According to DFT (PBEsol), TaCoSi in #216 (remark: without LO-TO splitting) has a highest optical phonon frequency at Γ of 344 cm-1.